Simulation summary

Ba3In2P4 [C2/c]
functional: r²SCAN+rVV10
Fröhlich coupling α of the electrons: 1.22
binding of the electrons' large polaron: 33.6 meV
mass of the electrons' large polaron: 0.755 mₑ
Fröhlich coupling α of the holes: 1.05
binding of the holes' large polaron: 29.7 meV
mass of the holes' large polaron: 0.594 mₑ